r²SCAN+rVV10 run on I-terminated Ge(100)-(2×1), one I per dimer atom, etch step Cl2(g) → Cl (on a further I) + Cl (on the site's own Ge), with none of the surface's bonds parted, and I-I formed (the first reaction of Cl2 near the Ge-Ge dimer bond of (*Ge)2(*GeI)GeI), 1.28 nm² cell finished: r‡(Cl-Cl), bond cleaved in the reaction = 2.57 Å, lower bound for the TS imaginary mode (magnitude) = 102 cm-1